* zinc-blende SiGe (F-43m), Se on Si's site, an ordered alloy, charge +1, spin 1/2, about Td symmetry, nucleus: Si with 4 Ge at 2.40 Å, 5.92 Å from the atom with the most spin, mean of 12 alike: HSE (remark: the isotropic part lacks core polarization) ²⁹Si A-tensor principal component of least magnitude -12.5 MHz, median-magnitude eigenvalue of A(²⁹Si) -12.7 MHz, largest-magnitude principal value of the ²⁹Si hyperfine tensor -14.5 MHz